Compound & Space group & Method & Largest atomic moment [μB] & Magnetisation [T] & Size of the spin polarisation at Fermi level [%] & Lead of parallel spins over the best other order [meV per magnetic atom] \\
\hline
Eu$_{6}$In$_{2}$HCl & No. 225 & DFT (r2SCAN) & 6.76 & 0.00 & 0.0 & -25 \\
KTcAs & P4/nmm & DFT (r2SCAN) & 0.61 & 0.11 & 32 & 14 \\